r²SCAN shifted to the HSE06 gap run on trigonal CsRb2K(TeO3)2 (P321) finished: direct-transition absorption onset at α = 1 × 10⁴ cm⁻¹ = 4.86 eV, calculated absorption threshold measured from the band-gap energy = 0.21 eV, direct-transition absorption onset at α = 10 × 10⁴ cm⁻¹ = 4.93 eV, direct-transition absorption coefficient α(589 nm) = 0.00 per μm, maximum theoretical PV efficiency for a 0.5-micrometer-thick absorber (direct absorption only) = 0.0 %
r²SCAN+rVV10 shifted to the HSE06 gap run on orthorhombic CsSCN (cesium thiocyanate) (Pnma) finished: direct-transition absorption onset at α = 1 × 10⁴ cm⁻¹ = 5.45 eV, calculated absorption threshold measured from the band-gap energy = 0.00 eV, direct-transition absorption onset at α = 10 × 10⁴ cm⁻¹ = 5.50 eV, direct-transition absorption coefficient α(589 nm) = 0.00 per μm, maximum theoretical PV efficiency for a 0.5-micrometer-thick absorber (direct absorption only) = 0.0 %